Computed values

Compound, Case, Theory, Remark, Areal density of contacts between titanium in the film and oxygen in the electrode [per nm²], Length of the shortest contact between titanium in the film and oxygen in the electrode [angstrom], Mean contact distance between the film's titanium and the electrode's oxygen atoms [angstrom], Areal density of contacts between oxygen in the film and strontium in the electrode [per nm²], Length of the shortest contact between oxygen in the film and strontium in the electrode [angstrom], Mean contact distance between the film's oxygen and the electrode's strontium atoms [angstrom]
a shorted capacitor of tetragonal (P4mm) PbTiO3 (001) on SrO-ended SrRuO3(001) and under Pt(001), "17 cation planes thick, ending in TiO2, cubic perovskite SrRuO3 and fcc Pt strained to fit the film, abrupt single-domain model, polarized away from the top interface, reached by spontaneous reversal from the opposite polarity, at the interface that the polarization points toward", r²SCAN+rVV10, not checked against measurements; the film reconstructed here, 6.6, 1.80, 1.80, 26.6, 3.00, 3.00